First-principles data

At the harmonic transition-state theory on rev-vdW-DF2 level, the reaction Mo(CH2CHCH2)Cp(CO)2* + O* → Mo(CH2CHCH2)Cp(CO)* + CO2* on Mo(111) (remark: this method missed its lab check on barriers; the barrier may be far too high, as the path may not begin at the reactant's lowest pose; only an estimate, as no saddle converged) shows a base-10 logarithm of the per-site forward rate constant in s⁻¹ at 200 °C and unit coverages of -6.4, a base-10 logarithm of the per-site forward rate constant in s⁻¹ at 300 °C and unit coverages of -2.8 and a base-10 logarithm of the per-site forward rate constant in s⁻¹ at 400 °C and unit coverages of -0.2.

According to harmonic transition-state theory on rev-vdW-DF2, the reaction Ir(CH2CHCHCH2)(Cp)* → Ir(Cp)* + CH2CHCHCH2* on Ir(211) precovered with 7.7 O per nm² (supercell area of 1.82 nm²) (remark: this method missed its lab check on clean surfaces' barriers; may be too fast, as any rise to the separated fragments isn't counted) has a log10 of the forward rate constant in s⁻¹ at 200 °C of 4.6, a log10 of the forward rate constant in s⁻¹ at 300 °C of 6.0, a log10 of the forward rate constant in s⁻¹ at 400 °C of 7.1 and a log10 of the reactive sticking coefficient at 300 °C, neglecting site blocking by the layer of 0.0.

At the harmonic transition-state theory on optB88-vdW//rev-vdW-DF2 level, the reaction Ru(CH2CHCHCH2)(PhEt)* → Ru(PhEt)* + CH2CHCHCH2* on Ru(10-15) precovered with 5.9 O per nm² (1.69 nm² cell, PhEt: ethylbenzene) (remark: the same calculation in rev-vdW-DF2 missed its lab check on clean surfaces' barriers; the layer rearranges into a higher form than its reference, and a lower one may exist; the search may have missed a lower arrangement of the layer; may be too fast, as any rise to the separated fragments isn't counted) shows a log10 of the forward rate constant in s⁻¹ at 200 °C of 12.5, a log10 of the forward rate constant in s⁻¹ at 300 °C of 12.6, a log10 of the forward rate constant in s⁻¹ at 400 °C of 12.7 and a log10 of the reactive sticking coefficient at 300 °C, neglecting site blocking by the layer of 0.0.

At the harmonic transition-state theory on RPBE//rev-vdW-DF2 level, SiF* dissociation to F* and Si* on the Rh(100) surface shows a log10 of the forward rate constant in s⁻¹ at 200 °C of -10.1, a log10 of the forward rate constant in s⁻¹ at 300 °C of -6.1, a log10 of the forward rate constant in s⁻¹ at 400 °C of -3.2 and a log10 of the backward rate constant in site⁻¹ s⁻¹ at 300 °C and unit coverages of 7.7.